amorphous InGaZnO4 generated with a cooling rate of 3 K/ps, O atom (bonded to 1 In and 2 Ga at 1.83 to 2.13 Å), defect-free, quenched sample 1
functional: r²SCAN with semicore states
remark: such values missed their lab check; a learned potential made the glass
quadrupole coupling C_Q of ¹⁷O: 6.11 MHz